Simulation summary

formula & space group & case & theory & remark & result \\
\hline
hexagonal boron nitride & - & Be replacing B adjacent to C replacing N, at the measured lattice, charge 0, spin 1, about C2v symmetry, nucleus: B with 2 N at 1.42 to 1.44 Å and 1 C at 1.50 Å, 1.5 Å from the atom with the most spin, mean of 2 alike & DD-PBE0 on HSE06 geometries & the ground state is unsure & isotropic ¹¹B hyperfine coupling a -9.70 MHz; axial ¹¹B hyperfine coupling b (A∥ = a + 2b) 3.51 MHz; quadrupole coupling eQVzz/h of ¹¹B 3.86 MHz; net spin on the atom (in its Voronoi cell) 0.050 electrons \\
beta-silicon nitride & - & B replacing Si adjacent to a Si-on-N antisite, charge +1, spin 1/2, on the N site with 3 Si at a mean 1.73 Å, about C1 symmetry, nucleus: B with 3 N at 1.51 to 1.55 Å and 1 Si at 2.17 Å, part of the defect, 2.17 Å from the atom with the most spin & PBEsol on HSE06 geometries & - & isotropic ¹¹B hyperfine coupling a 0.83 MHz; axial ¹¹B hyperfine coupling b (A∥ = a + 2b) 9.28 MHz; quadrupole coupling eQVzz/h of ¹¹B 1.52 MHz; net spin on the atom (in its Voronoi cell) 0.131 electrons \\
4H-SiC & P63mc & B on Si's site next to Mg on Si's site, 4H polytype, charge 0, spin 3/2, on the quasi-cubic site of Si and the quasi-cubic site of Si, about C1 symmetry, nucleus: B with 4 C at 1.67 to 1.77 Å, part of the defect, 1.67 Å from the atom with the most spin & PBEsol on HSE06 geometries & the ground state is unsure & isotropic ¹¹B hyperfine coupling a -5.02 MHz; axial ¹¹B hyperfine coupling b (A∥ = a + 2b) 0.59 MHz; net spin on the atom (in its Voronoi cell) 0.015 electrons \\
aluminum nitride & - & B replacing Al adjacent to Mg replacing Al, charge 0, spin 1/2, about Cs symmetry, nucleus: B with 3 N at 1.47 to 1.54 Å, part of the defect, 2.77 Å from the atom with the most spin & PBEsol on HSE06 geometries & - & isotropic ¹¹B hyperfine coupling a 1.17 MHz; axial ¹¹B hyperfine coupling b (A∥ = a + 2b) 0.61 MHz; quadrupole coupling eQVzz/h of ¹¹B 3.31 MHz; net spin on the atom (in its Voronoi cell) 0.003 electrons \\
gallium nitride & - & B replacing Ga adjacent to P replacing N, charge +1, spin 1/2, about Cs symmetry, nucleus: B with 3 N at 1.57 to 1.58 Å and 1 P at 2.15 Å, part of the defect, 2.15 Å from the atom with the most spin & PBEsol on HSE06 geometries & this charge is never the stable one & isotropic ¹¹B hyperfine coupling a -9.10 MHz; axial ¹¹B hyperfine coupling b (A∥ = a + 2b) 3.27 MHz; quadrupole coupling eQVzz/h of ¹¹B 1.78 MHz; net spin on the atom (in its Voronoi cell) 0.045 electrons \\
hafnon (hafnium silicate) & - & B replacing Si adjacent to F replacing O, charge +1, spin 1/2, about Cs symmetry, nucleus: B with 3 O at 1.35 to 1.43 Å, part of the defect, 1.43 Å from the atom with the most spin & DD-PBE0 on HSE06 geometries & - & isotropic ¹¹B hyperfine coupling a -28.7 MHz; axial ¹¹B hyperfine coupling b (A∥ = a + 2b) 4.51 MHz; quadrupole coupling eQVzz/h of ¹¹B 3.27 MHz; net spin on the atom (in its Voronoi cell) -0.018 electrons \\
magnesium oxide & - & B replacing Mg adjacent to F replacing O, charge +1, spin 1/2, about Cs symmetry, nucleus: B with 3 O at 1.51 to 1.53 Å and 3 Mg at 2.53 to 2.54 Å, part of the defect and with the most spin & PBEsol on HSE06 geometries & - & isotropic ¹¹B hyperfine coupling a 519 MHz; axial ¹¹B hyperfine coupling b (A∥ = a + 2b) 30.6 MHz; quadrupole coupling eQVzz/h of ¹¹B -0.73 MHz; net spin on the atom (in its Voronoi cell) 0.550 electrons \\